DFT results

With r2SCAN, we obtain for tetragonal MgTlAs [P4/nmm, No. 129] (remark: doubtful) a calculated direct gap E_g,dir of 0.809 eV.

Calculations on tetragonal BeGaAlSe4 [I-4, No. 82] with B3LYP+SOC yield a calculated direct gap E_g,dir of 2.768 eV, a Voigt–Reuss–Hill shear modulus of 31.50 GPa, a VRH-averaged elastic modulus E of 77.21 GPa, an elastic stiffness coefficient c11 of 73.85 GPa, an elastic stiffness coefficient c12 of 32.82 GPa and an elastic stiffness coefficient c13 of 32.91 GPa.